1. O-precovered W(110) (θ = 0.5 ML, threefold hollows, 2×1 structure), reaction Hf(NEtMe)4 → Hf(NEtMe)3* + NEtMe* (Hf(NEtMe)4 = tetrakis(ethylmethylamido)hafnium), 1.13 nm² cell: rev-vdW-DF2//r²SCAN+rVV10 (remark: not checked against measurements) reaction energy (from the separated reactants to the adsorbed products) -2.86 eV
2. the aqueous cleavage of the Si-C bond of SiF3-CH2SiH3 (a cluster model of SiC or SiCO) by OH⁻, 3 further explicit waters, etchant at 1 mol/L, associative path: r²SCAN-D4/SMD//B3LYP-D4 (remark: this method missed its lab check; the change with temperature is unreliable) log10 of the Eyring rate per bond in s⁻¹ (80 °C, 1 mol/L of etchant) -5.3
3. protolytic elimination of HCl from SiCl(CH3)3 + HCOOH to form Si(CH3)3(OCHO) in the gas phase: ωB97X-D3(BJ) reaction entropy at 298 K and 1 bar -14.7 J/(mol K), zero-point contribution to the reaction enthalpy -11.0 kJ/mol
4. SiO2(101) (α-cristobalite, 4.9 surface Cl/nm²), reaction Cl* + BuSH → SBu* + HCl (BuSH = butanethiol), 1.63 nm² cell, gas at 10 Pa: transition-state theory on r²SCAN+rVV10 (remark: this method missed its lab check on sticking probabilities) Arrhenius activation energy of the reaction from the adsorbed state (250 °C) 1.41 eV, log10 of the prefactor of the reaction from the adsorbed state in s⁻¹ (250 °C) 11.5, log10 of the rate constant of the reaction from the adsorbed state in s⁻¹ (250 °C) -2.1, log10 of the reverse rate constant in s⁻¹ (250 °C) 0.7, log10 of the reaction probability per collision (250 °C) -16.0
5. non-crystalline In-Zn oxide of metal composition In:Zn = 1:2, O atom (bonded to 2 In and 2 Zn; 3.03 Å from the defect) at an O vacancy (charge 0; the missing O was bonded to 2 In and 2 Zn; nearest metals Zn at 1.7 Å, In at 1.8 Å, In at 2.1 Å, Zn at 2.9 Å and Zn at 3.5 Å): r2SCAN (remark: not checked against measurements; a learned potential made the glass; it may ionize in a larger cell; with the core hole its sign may differ) initial-state O 1s binding-energy shift (relative to its element's mean in the defect-free film) 0.22 eV, initial-state O 1s binding-energy shift (relative to the same atom without the defect) 0.15 eV
6. homogeneous gas reaction in which SiF4 and AlH3 swap ligands to yield SiHF3 and AlH2F: ωB97M-V//ωB97X-D3(BJ) (remark: not checked against measurements) reaction enthalpy at 298 K -44.6 kJ/mol, Gibbs energy of reaction at 100 °C and 1 bar -55.1 kJ/mol, Gibbs energy of reaction at 200 °C and 1 bar -57.7 kJ/mol, Gibbs energy of reaction at 300 °C and 1 bar -60.3 kJ/mol, Gibbs energy of reaction at 400 °C and 1 bar -62.9 kJ/mol
7. solid Ga2(C11H24Te2)Cl6 (C11H24Te2 has SMILES CC(C)(C)[Te]CCC[Te]C(C)(C)C), molecular crystal, space group P-1, 2 formula units per primitive cell: rev-vdW-DF2 density 2.146 g/cm³, lowest optical phonon wavenumber at Γ 22 cm-1
8. gaseous IrI3, name: iridium triiodide: ωB97M-V//ωB97X-D3(BJ) (remark: a ground state's spin is unsure) ground-state spin multiplicity 1